the intermediate that forms as HCl cleaves the Cd–S bond of an aqueous Cd(OH)(H2O)2-SH cluster representing CdS (3 further explicit waters, etchant at 1 mol/L, its parts already together, a path on which the metal first binds the new group; at this point: with the bond whole and a new group other than water on the metal) was studied in ωB97M-V/SMD//B3LYP-D4, where its WBI of the Cd–S bond to the leaving group equals 0.39, its q_IAO(central Cd) equals 1.43 e, its net atomic charge of the leaving S from IAO population analysis equals -0.76 e and its Wiberg bond index (WBI) for the new Cd-Cl bond equals 0.25.